First-principles data

Si(100)-(2×1), with one F on each dimer atom, etch step (*Ge)2SiF2 + F(g) → (*Ge)SiF3 + *Ge• (F• breaking the Si-Ge back bond, from the Si side; once the site has reacted with 1 F2; Ge in place of two of the site's Si neighbours), 1.18 nm² cell
functional: r2SCAN+rVV10
remark: the path was followed in a higher electronic state
new Si–F bond length in the product: 1.58 angstrom

α-cristobalite SiO2(101) with 4.9 single silanols per nm², etch step (*O)2SiF2 + HF(g) + NH3(g) → (*O)SiF3 + *OH + NH3(g) (HF breaking the Si-O back bond, with NH3 as the proton's relay; once the site has reacted with 1 HF), 1.63 nm² cell
functional: r2SCAN+rVV10
new Si–F bond length in the product: 1.57 angstrom
new O–H bond length in the product: 0.96 angstrom

Si0.5Ge0.5(100)-(2×1), with one H on each dimer atom, etch step (*Ge)2(*GeH)SiH + F2(g) → (*Ge)2SiHF + *GeHF (F2 breaking the Si-Ge dimer bond), at a site where one Si atom starts bonded to H at 1.49, Ge at 2.38, Ge at 2.39, Ge at 2.44 Å, 1.22 nm² cell
functional: r2SCAN+rVV10
remark: one random arrangement of the alloy
new Si–F bond length in the product: 1.60 angstrom
new Ge–F bond length in the product: 1.77 angstrom

β-Si₃N₄(0001) with surface densities of 6.0 NH₂/nm² and 6.0 NH/nm², etch step (*N)2(*NH)Si(NH2) + HF(g) → (*N)2(*NH)SiF + NH3(g) (HF replacing NH2), surface unit cell of 1.50 nm²
functional: r2SCAN+rVV10
new Si–F bond length in the product: 1.61 angstrom

a-Si₂N₂O (1.7 NH₂ nm⁻², 3.4 OH nm⁻², 3.4 NH nm⁻²), etch step (*NH)2(*O)Si(OH) + HF(g) + HF(g) → (*NH)(*O)SiF(OH) + *NH2 + HF(g) (HF breaking the Si-N back bond, with a second HF as the proton's relay), at the Si atom initially bonded to two O (1.62, 1.66 Å) and two N (1.70, 1.73 Å), 1.73 Å bond cleaved, 1.18 nm² surface cell
functional: r2SCAN+rVV10
remark: its edge-sharing tetrahedra may be unusually reactive; one patch of a glass that a learned potential made; one site of one small amorphous model; the surface is metastable, as it has a lower form
new Si-F bond length in the product: 1.60 angstrom
new N-H bond length in the product: 1.01 angstrom

H-terminated 4H-SiC(0001) (one H per surface Si atom), etch step (*C)3SiF + HF(g) → (*C)2SiF2 + *CH (HF breaking the Si-C back bond), 0.98 nm² supercell
functional: r2SCAN+rVV10
remark: on the hexagonally stacked one of this polytype's two terraces
new Si-F bond length in the product: 1.60 angstrom
new C-H bond length in the product: 1.08 angstrom